Simulation summary

1. MgGa2O4 in P4122, (110) surface, ending in half a plane of Ga over MgGaO4: r2SCAN meta-GGA unoccupied surface-state depth (E<sub>c</sub> − E<sub>ss</sub>) 0.14 eV, scalar surface stress ½ Tr f (positive if tensile) 2.7 N/m
2. Au<sub>2</sub>SrS<sub>2</sub> in #141, S<sub>i</sub>: HSE06 hybrid DFT (remark: further charges may be stable) charge-state transition level (0/2-) referenced to the VBM 2.18 eV, charge-state transition level (0/2-) under the CBM 0.25 eV
3. huntite (CaMg<sub>3</sub>C<sub>4</sub>O<sub>12</sub>), La<sub>Ca</sub>: r2SCAN with HSE06 band edges (remark: further charges may be stable) 300 K emission peak width (FWHM) for capture of a VBM hole by the -1 charge state 1.01 eV
4. VTa<sub>2</sub>F<sub>12</sub>(010) slab in #2, half a layer of F termination above Ta, half a layer of F and V: r2SCAN+U+rVV10 scalar surface stress ½ Tr f (positive if tensile) 0.1 N/m
5. AlTbSr<sub>2</sub>Se<sub>5</sub> in #36, La<sub>Sr</sub>, on the 4a site, fractional coordinates 0, 0.12, 0: HSE06 hybrid DFT (remark: further charges may be stable; 4f levels left out) charge-state transition level (+/0) referenced to the VBM 2.42 eV, charge-state transition level (+/0) under the CBM 0.04 eV
6. Sn0.738Ge0.262O2 in P42/mnm, random alloy: r2SCAN meta-GGA V/N 11.3 Å3/atom
7. defect chalcopyrite CdAl2Te4 in I-4, Al on Cd's site, in the growth that favours it most: r2SCAN+rVV10 with HSE06 band edges formation energy at the VBM for charge state +1 -1.21 eV, formation energy at the VBM for charge state 0 1.16 eV, formation energy at the VBM for charge state -1 3.24 eV
8. SrGeO<sub>3</sub> in #2, Cl<sub>O</sub>, on the 2i (0.42, 0.1, 0.84) site: r2SCAN with HSE06 band edges zero-phonon line (ZPL) for hole capture at q = -1 3.45 eV, Franck–Condon shift for hole capture at charge -1 1.71 eV, avg. phonon energy (h⁺ capture at q = -1) 39 meV, classical barrier ΔE<sub>b</sub> for non-radiative hole capture in the -1 charge state 0.44 eV, PL band maximum ħω_max for radiative capture of a VBM hole in charge state -1 1.74 eV, 300 K emission peak width (FWHM) for capture of a VBM hole by the -1 charge state 0.76 eV